Simulation summary

Task: estimate the LDA result for Ir substituting for Hf in AlB2-type HfB2 (P6/mmm) (1 in 8) (remark: doubtful: it includes the strain energy of another functional's geometry).
Answer: substitutional energy 5.20 eV

Task: estimate the HSE06 result for germanium at the silver position in AgCNO (P2_1/m) (1-in-8 replacement) (remark: doubtful: it includes the strain energy of another functional's geometry).
Answer: substitutional energy 1.31 eV

Task: estimate the PET-MAD-S 1.6 (machine-learned potential) result for phosphorus at the sulfur position (site 1 of 2) in a sheet of Pt3S4SeTe (1-in-16 replacement).
Answer: substitutional energy 0.81 eV

Task: estimate the PET-OMAD-S (machine-learned potential) result for antimony at the silicon position (3-fold site) in C3GeSi2 (Cm) (1-in-12 replacement).
Answer: substitutional energy 2.82 eV

Q: What does PBEsol give for phosphorus at the oxygen position (site 2 of 4) in Cu4In3O8Sc (P2/m) (1-in-16 replacement)?
A: The substitutional energy is 4.64 eV.

Task: estimate the HSE06 result for bismuth at the ruthenium position in Al3Ru2 (I4/mmm) (1-in-10 replacement).
Answer: substitutional energy 4.82 eV

Q: What does r2SCAN give for tellurium at the phosphorus position in chalcopyrite GeMgP2 (1-in-16 replacement)?
A: The substitutional energy is 1.14 eV.

Task: estimate the HSE06 result for tantalum at the molybdenum position (site 1 of 3) in Mo3S3Te5V (P1) (1-in-6 replacement) (remark: doubtful: it includes the strain energy of another functional's geometry).
Answer: substitutional energy -0.78 eV

Q: What does r2SCAN give for silicon at the nitrogen position in AsGa4NP2 (Cm) (1-in-4 replacement)?
A: The substitutional energy is 1.07 eV.

Q: What does r2SCAN give for copper at the cobalt position in Co3Hf2Mn (R-3m) (1-in-12 replacement)?
A: The substitutional energy is 0.47 eV.

Q: What does r2SCAN give for cadmium at the indium position (site 2 of 3) in Al3As8Ga2In3 (P222) (1-in-6 replacement)?
A: The substitutional energy is 0.94 eV.

Task: estimate the r2SCAN result for silver at the mercury position in Hg3MgTe4 (P-43m) (1-in-12 replacement).
Answer: substitutional energy 0.58 eV

Task: estimate the r2SCAN result for aluminum at the tin position in SeSn (I4/m) (1-in-12 replacement).
Answer: substitutional energy -0.11 eV

Q: What does PBEsol give for silicon at the indium position in B4InP5 (Imm2) (1-in-5 replacement) (remark: doubtful: it relaxed to a cell whose proportions differ from the given one's by over 8%)?
A: The substitutional energy is -0.57 eV.

Task: estimate the r2SCAN+D3(BJ) result for Ga substituting for Nb in Li3NbO4 (I-43m) (1 in 4).
Answer: substitutional energy 8.20 eV

Task: estimate the PBEsol result for zinc at the bismuth position (site 3 of 4) in Bi4O11Ta2 (P-1) (1-in-8 replacement).
Answer: substitutional energy 1.48 eV